DFT results

[HSE06 hybrid DFT] In2Al4As3PSb2 (space group C2, monoclinic): volume per atom = 26 Å3/atom